Simulation summary

compound, symmetry, system, functional, remark, E_surf [J/m^2]
TiNbWAl(110) slab, "P4mm, no. 99", 11.5 Å thin film, r²SCAN+D3(BJ)-ATM, -, 2.64
Pt2ZnGe2(10-10) slab, "P-3m1, no. 164", 11.2 Å thin film, hybrid DFT (HSE06), doubtful: it includes the strain energy of another functional's geometry, 1.18
La2NBi(100) slab, "P4/nmm, no. 129", 7.2 Å thin film, PET-OMat-S (machine-learned potential), -, 0.74
CaYCu2Ga4(110) slab, "Amm2, no. 38", 8.9 Å thin film, SevenNet-l3i5 (machine-learned potential), -, 1.04
Cs2TeCl4I2(101) slab, "I4/mmm, no. 139", 6.3 Å thin film, DFT (PBEsol), -, 0.05
V4ZnC2S(11-20) slab, "P-6m2, no. 187", 6.0 Å thin film, hybrid DFT (HSE06), doubtful: it includes the strain energy of another functional's geometry, 2.34
Ti2TaCu6(10-10) slab, "P6/mmm, no. 191", 12.6 Å thin film, EAM (force field), -, 1.46
Mg2AuGaSe4, I-42m, "(100) surface, 5.9 Å film", DFT (r2SCAN), -, 0.55
Ti2MoPd(110) slab, "Fm-3m, no. 225", 11.0 Å thin film, EAM (force field), -, 1.52
Ag2ClBr(110) slab, "I-42d, no. 122", 6.4 Å thin film, DFT (r2SCAN), -, 0.11
Nb3B4(100) slab, "Immm, no. 71", 7.8 Å thin film, PET-OMat-S (machine-learned potential), -, 3.18
V5Co(010) slab, "Cmmm, no. 65", 12.2 Å thin film, DFT-LDA, doubtful: it includes the strain energy of another functional's geometry, 3.44